First-principles data

Calculations on an O vacancy near the interface of SiO2 on Si(001) (1.1 Å into the amorphous SiO2 from interface 1) with TASK (remark: one site in one model; shallow levels aren't counted) yield a charge state of lowest formation energy over the whole Si band gap of 0.00 e.

Calculations on an O vacancy near the interface of Hf0.5Zr0.5O2/SiO2 on Si(001) (2.1 Å into the amorphous SiO2 from interface 2, the first interface of SiO2 with Hf0.5Zr0.5O2, at a site bonded to 2 Si) with DFT (r2SCAN) (remark: one site in one model; shallow levels aren't counted) yield a charge state of lowest formation energy over the whole Si band gap of 0.00 e.